Calculated properties

HSE06 on r2SCAN geometries predicts that InGaZnO4 in the R3m structure with 11.1% Ti occupancy of the In positions (dopant density 1.4×10²¹ cm⁻³) (Ga/Zn layer-ordered crystal, periodic neutral dopants, pristine r2SCAN cell, no SOC) (remark: not checked against measurements) has a calculated mean energy of the majority-spin Ti d level in the gap (above the valence band edge) of 2.93 eV, a calculated bottom of the majority-spin Ti d level in the gap (above the valence band edge) of 2.92 eV, a calculated top of the majority-spin Ti d level in the gap (above the valence band edge) of 2.94 eV, a filling of the majority-spin Ti d level in the gap of 100 % and a share on Ti of the majority-spin Ti d level in the gap of 87 %.